Crystal & Symmetry & Functional & Remark & ΔE_f [eV/atom] \\
\hline
tetragonal Ga₇N₂P₅ & I-4m2 & r2SCAN & - & -0.39 \\
HfSe2 & P63/mmc & WC & doubtful: it includes the strain energy of another functional's geometry & -1.16 \\